Calculated properties

With DFT (r2SCAN), we obtain for Al$_3$GaP$_2$Sb$_2$ (space group Pm) a theoretical band gap E$_g$ of 0.37 eV. With SevenNet-0 (machine-learned potential), we obtain for neutral antisite nickel on the zinc sublattice (next to 5 Cu and 3 Ni) in NiCu$_2$Zn$_3$ (space group P$\bar{3}$m1) (36-atom cell, from the pure elements) a defect formation energy of 0.30 eV. Calculations on a (010) slab of SrPd$_2$Al (space group Pmmn) (3.4 Å film) with PET-MAD-S 1.6 (machine-learned potential) yield a γ$_{surf}$ of 1.31 J/m2. Calculations on a tellurium atom occupying a magnesium lattice site in MgCN$_2$ (space group R$\bar{3}$m) (1 in 8) with DFT (PBEsol) yield an energy of substitution of 6.62 eV. Calculations on a mercury atom occupying a gallium lattice site (site 4 of 6) in Ga$_6$Se$_5$S (space group P3m1) (1 in 24) with PBE0 yield a theoretical width of the largest electronic gap close to E$_F$ of 1.589 eV, a theoretical highest occupied to lowest unoccupied eigenvalue gap of 0.409 eV, a total spin magnetic moment of the cell of 1 μ_B and a largest local magnetic moment (spin contribution) of 0.081 μ_B. Calculations on a nitrogen atom occupying a carbon lattice site (next to 6 Zr) in HfZr$_3$C$_4$ (space group R$\bar{3}$m) (1 in 16) with hybrid DFT (HSE06) yield an energy of substitution of -2.29 eV. With PBE0, we obtain for As substituting for Mg in Mg2SiO4 (space group I41/amd) (1 in 8) a theoretical highest occupied to lowest unoccupied eigenvalue gap of 2.406 eV, a total spin magnetic moment of the cell of 1 μ_B and a largest local magnetic moment (spin contribution) of 0.344 μ_B. With DFT (r2SCAN), we obtain for a (100) slab of InAlS$_2$ (space group C2) (10.0 Å film) a theoretical band gap E$_g$ of 1.72 eV. Calculations on a hydrogen atom occupying an oxygen lattice site (6-fold site) in T′-La$_2$CuO$_4$ (space group I4/mmm) (1 in 20) with DFT (r2SCAN) yield a lattice constant a of 4.004 Å, a c of 12.58 Å, an avg. dopant–NN distance (2 neighbors) of 1.891 Å and a volume change per atom of 0.258 %. Calculations on a (100) slab of LaAg$_5$Zn$_7$ (space group C2) (9.1 Å film) with DFT-LDA yield a theoretical band gap E$_g$ of 0.00 eV. With rev-vdW-DF2, we obtain for a two-dimensional crystal of CdGeBr$_4$ (space group C2/m) (2 layers) a cleavage energy of 0.20 J/m2. Calculations on a platinum atom occupying a calcium lattice site in ilmenite-type CaSnO$_3$ (1 in 6) with hybrid DFT (HSE06) yield an energy of substitution of 7.80 eV. With SCAN+rVV10, we obtain for Mo2RuTe4 (space group P-1) (remark: doubtful: it includes the strain energy of another functional's geometry) an E$_{form}$ of -0.32 eV per atom. Calculations on CuAgMoTe4 (space group P222) with r²SCAN+rVV10 yield a mean atomic volume of 30.0 Å³/atom. With DFT (r2SCAN), we obtain for a neutral vacant hafnium site (site 1 of 3) in Hf$_6$NbC$_7$ (space group R$\bar{3}$m) (42-atom cell) a density of states within about 0.4 eV of the Fermi energy of 0.188 states/eV per atom. Calculations on a silicon atom occupying a germanium lattice site (6-fold site) in titanite-type CaGe$_2$O$_5$ (space group C2/c) (1 in 8) with DFT (r2SCAN) yield a theoretical width of the largest electronic gap close to E$_F$ of 3.566 eV and a theoretical highest occupied to lowest unoccupied eigenvalue gap of 3.566 eV. With DFT (PBEsol), we obtain for a neutral O vacancy (next to 1 Bi and 1 Sc) in ScBiO3 (space group P-1) (30-atom cell) an absorption edge at α = 10 μm⁻¹ of 1.383 eV, a reflectance at 589 nm of 17.78 %, a refractive index at 589 nm of 2.413, a k (589 nm) of 0.301, a refractive index at 193 nm of 2.015 and a k (193 nm) of 1.796. Calculations on RhCoAl$_2$ (space group P4/mmm) with BEEF-vdW yield a density of states within about 0.4 eV of the Fermi energy of 0.394 states/eV per atom, a spin polarization P close to the Fermi level of 11.80 % and a largest local magnetic moment (spin contribution) of 0.384 μ_B. Calculations on a molybdenum atom occupying a niobium lattice site in NbRu$_2$Pt (space group P4/mmm) (1 in 8) with SOGGA yield a density of states within about 0.4 eV of the Fermi energy of 0.765 states/eV per atom. With OFR2, we obtain for an antimony atom occupying a tellurium lattice site (site 2 of 3) in Hf$_2$NbS$_3$Te$_3$ (space group P3m1) (1 in 12) a density of states within about 0.4 eV of the Fermi energy of 0.442 states/eV per atom. With hybrid DFT (HSE06), we obtain for a neutral S vacancy (next to 4 Ni) in CoNi5S8 (space group I-4m2) (28-atom cell) a density of states within about 0.4 eV of the Fermi energy of 0.292 states/eV per atom. Calculations on an aluminum atom occupying a copper lattice site in RaCuB$_2$O$_5$ (space group C2) (12.5% Al) with DFT (r2SCAN) yield a total spin magnetic moment of the cell of 6 μ_B and a largest local magnetic moment (spin contribution) of 0.645 μ_B. Calculations on a (100) slab of Pt$_4$Ag$_5$ (space group I4/mmm) (8.5 Å film) with DFT (r2SCAN) yield an E$_{vac}$ − E$_F$ of 4.59 eV. Calculations on Y$_5$CS$_5$ (space group C2/m) with PET-OMat-S (machine-learned potential) yield an E$_{form}$ of -1.84 eV per atom.